First-principles data

Formula & Symmetry & Case & Theory & Result \\
\hline
beta-AlGaO$_3$ & - & - & MACE-MPA-0+D3(BJ) (machine-learned potential) & volume per atom 10 Å3/atom \\
Mg$_3$ZnO$_4$ & Pm$\bar{3}$m, cubic & uniaxial strain ε = +1% along [110] & PBE & density 4.282 g/cm^3; average nearest-neighbor distance ⟨d$_{NN}$⟩ 2.128 angstrom; minimum distance from Zn to its nearest neighbors 2.128 angstrom; largest Zn–ligand distance in the first coordination shell 2.147 angstrom; mean lateral strain ε$_{lat}$ -0.215 % \\